First-principles data

Tb7IrBr12 [R-3] / r2SCAN+rVV10 / mean atomic volume: 31 Å³/atom
rhombohedral MgRh3Ge7 [R-3c] / r2SCAN meta-GGA / mean atomic volume: 16 Å³/atom